Calculated properties

At the r2SCAN+SOC level, Zr5Sn3N (P6_3/mcm) shows an electronic density of states near the Fermi level (within about 0.4 eV) of 0.501 states/eV per atom. At the optB88-vdW level, Bi substituting for V in A15 V3Pt (Pm-3n) (1 in 24) shows an electronic density of states near the Fermi level (within about 0.4 eV) of 1.201 states/eV per atom. According to hybrid DFT (HSE06), La4AgZn3 (P4/mmm) has an electronic density of states near the Fermi level (within about 0.4 eV) of 0.777 states/eV per atom. At the BEEF-vdW level, Cu2ZnSnSe2Te2 (Fmm2) shows an electronic density of states near the Fermi level (within about 0.4 eV) of 0.172 states/eV per atom. According to DFT (LDA), a Sb-for-Nb substitution (Sb_Nb) in Ta4NbCN4 (P3m1) (sublattice concentration 1/4) has an electronic density of states near the Fermi level (within about 0.4 eV) of 0.321 states/eV per atom. According to hybrid DFT (HSE06), ScFeAl2 (P4/mmm) (remark: doubtful: the run may have ended in a false, metastable or unconverged electronic or spin state) has an electronic density of states near the Fermi level (within about 0.4 eV) of 0.422 states/eV per atom, a spin polarization near EF of -0.24 % and a maximum site-projected spin moment of 2.323 Bohr magnetons. At the DFT (r2SCAN) level, ordered Sr3Ga4.5Al6.5Zn (C2) (middle pair) shows an electronic density of states near the Fermi level (within about 0.4 eV) of 0.226 states/eV per atom. According to DFT (r2SCAN), a neutral La vacancy (V_La) in LaRhGa (P4/nmm) (supercell of 24 atoms) has an electronic density of states near the Fermi level (within about 0.4 eV) of 0.629 states/eV per atom. At the optPBE-vdW level, Co3Al4 (R3m) shows an electronic density of states near the Fermi level (within about 0.4 eV) of 0.804 states/eV per atom, a spin polarization near EF of -32.01 % and a maximum site-projected spin moment of 1.278 Bohr magnetons. According to DFT (r2SCAN), Pd5CuAs (P4/mmm) has an electronic density of states near the Fermi level (within about 0.4 eV) of 0.562 states/eV per atom. At the mBEEF level, MgHfPtPd (F-43m) shows an electronic density of states near the Fermi level (within about 0.4 eV) of 0.507 states/eV per atom. According to DFT-PBEsol, Zr5TiSn2 (Pm) has an electronic density of states near the Fermi level (within about 0.4 eV) of 0.980 states/eV per atom and an energy of mixing ΔE_mix (reference states: Ti3Sn and Zr3Sn, both in space group Pmmn) of 16.91 meV atom⁻¹. At the OFR2 level, Ag2In (P-6m2) (remark: doubtful) shows an electronic density of states near the Fermi level (within about 0.4 eV) of 0.258 states/eV per atom. At the v2-sregTM level, WInO4 (P2_1/c) shows an electronic density of states near the Fermi level (within about 0.4 eV) of 0.407 states/eV per atom. According to v2-sregTM, a neutral P vacancy in SrPt3P (Pm) (30-atom cell) has an electronic density of states near the Fermi level (within about 0.4 eV) of 0.378 states/eV per atom. At the DFT-PBEsol level, a Sn-for-Al substitution (Sn_Al) (6-fold site) in La3NiAl5 (P-62m) (doped with 6.67% tin) shows an electronic density of states near the Fermi level (within about 0.4 eV) of 0.671 states/eV per atom.